Simulation summary

compound & space group & case & theory & result \\
\hline
GeSi5 & P3m1 & - & PBEsol & lowest ω_opt(Γ) (< 0 if imaginary) 83.85 cm⁻¹ \\
SnSi5Ge6 & Pm & - & GFN1-xTB (tight binding) & lowest ω_opt(Γ) (< 0 if imaginary) 37.29 cm⁻¹ \\
AlNaSi & P4/nmm & (001) biaxial strain, ε∥ = +2.25%, ε⊥ = 0 & PET-OMat-S (machine-learned potential) & lowest ω_opt(Γ) (< 0 if imaginary) 110.5 cm⁻¹ \\
Ga3PAsSb & Cm & - & MACE-MPA-0 (machine-learned potential) & lowest ω_opt(Γ) (< 0 if imaginary) 68.22 cm⁻¹ \\
SnCe2O6 & P-3m1 & - & MACE-MPA-0+D3(BJ) (machine-learned potential) & lowest ω_opt(Γ) (< 0 if imaginary) 100.3 cm⁻¹ \\
Sr2TiIrO6 & P4/mmm & - & MACE-MPA-0 (machine-learned potential) & lowest ω_opt(Γ) (< 0 if imaginary) -81.95 cm⁻¹ \\
ordered Hg0.25Zn0.75Te & P3m1 & - & Stillinger-Weber (force field) & lowest ω_opt(Γ) (< 0 if imaginary) 31.57 cm⁻¹ \\
B20 CoGe & - & at a pressure of 8 GPa & PBEsol & lowest ω_opt(Γ) (< 0 if imaginary) 152.3 cm⁻¹ \\
wurtzite ZnO & P63mc & -0.8% biaxial strain in the (0001) plane & PBEsol & lowest ω_opt(Γ) (< 0 if imaginary) 86.44 cm⁻¹ \\
ordered SnSe0.25Te0.75 & P4/mmm & biaxially strained by -4.5% in the (001) plane & PBEsol & lowest ω_opt(Γ) (< 0 if imaginary) 15.67 cm⁻¹ \\
Ag2FBr & P4/mmm & - & PET-MAD-S 1.6 (machine-learned potential) & lowest ω_opt(Γ) (< 0 if imaginary) -61.47 cm⁻¹ \\
Nb3N2 & R-3m & - & PET-MAD-S 1.6 (machine-learned potential) & lowest ω_opt(Γ) (< 0 if imaginary) 62.10 cm⁻¹ \\
ordered Sc0.5In0.5N & R-3m & - & PBEsol & lowest ω_opt(Γ) (< 0 if imaginary) 133.2 cm⁻¹; average ε∞ 9.109 \\
CuPt-ordered InGaSb2 & R3m & +1.5% biaxial strain in the (0001) plane, other dimensions held & PBEsol & lowest ω_opt(Γ) (< 0 if imaginary) 37.11 cm⁻¹ \\
In2AuSn & P3m1 & - & SevenNet-l3i5 (machine-learned potential) & lowest ω_opt(Γ) (< 0 if imaginary) 18.90 cm⁻¹ \\
W3NbSe8 & Pmm2 & - & GFN1-xTB (tight binding) & lowest ω_opt(Γ) (< 0 if imaginary) 20.58 cm⁻¹ \\